[PBEsol] tetragonal Ba2SrNBi (No. 123) (remark: without LO-TO splitting): ω_max(Γ) = 135 cm^-1